DFT (r2SCAN) gives a (001) slab of Zr2Hf2N3 [C2/m, #12] an adsorption energy of whole H2O in r2SCAN of -1.09 eV.

r2SCAN+rVV10 predicts that CuHg2AlTe4 [I-4] has a volume of 30.6 Å³ per atom.

DFT (r2SCAN) gives Y3C4 [P4/mnc, #128] a bulk modulus of 120 GPa.

DFT (r2SCAN) gives TiSc17B36 [R-3m, #166] a shear modulus of 207 GPa and a Young's modulus of 462 GPa.

r2SCANh predicts that rock-salt BiLu has a density of 10.69 g/cm³ and an energy above competing phases of -336 meV/atom.

DFT (r2SCAN) predicts that Mn3Pd5Sn2 [R-3m] has a largest atomic moment of 4.25 μB, a magnetisation of 0.63 T, a size of the spin polarisation at Fermi level of 7 % and a lead of parallel spins over the best other order of -13 meV per magnetic atom.

DFT (r2SCAN) gives WTi2O6 [P-31m, #162] a volume of 10.5 Å³ per atom.

the study of doping limits (r2SCAN+rVV10, against HSE06's band edges) gives Ge2SeS [Pmc21] a n-type doping limit below the conduction-band bottom of 0.59 eV.

hybrid DFT (HSE06) gives Cu15Sr8TlO16 [C2/m, #12] a volume of 15.7 Å³ per atom.

DFT (r2SCAN) predicts that the (111) surface of Zr2Zn3Ga [Fmmm] has a work function of 4.08 eV.

DFT (r2SCAN) predicts that Ga4Nb2Y [I4/mmm, #139] has a volume of 17.9 Å³ per atom.

DFT (r2SCAN) gives the (213) surface of Ni3Si [I4/mmm] (no spin) a surface energy of 2.22 J/m².

DFT (r2SCAN) gives the (112) surface of α-WB [I41/amd] an adsorption energy of H2O by r2SCAN of -0.80 eV, an adsorption energy of NH3 by r2SCAN of -1.32 eV and an adsorption energy of H2O less that of NH3 by r2SCAN of 0.512 eV.

DFT (r2SCAN) gives In5Bi [P-1] (no spin) a calculated band gap of 0.00 eV.

DFT (r2SCAN) gives a (210) slab of GaRhHf [Pnma, #62] a work function of 4.17 eV.

DFT (r2SCAN) gives PtLu2 [Pnma, #62] a mean energy of a set of vacancies of 1.77 eV.